First-principles data

monoclinic Pb2 Se3 Sn4 Te3 [C2/m] by WC (remark: doubtful: it includes the strain energy of another functional's geometry) -> energy of mixing from PbSn2Te3 and PbSn2Se3 in the Immm structure 16.04 meV/atom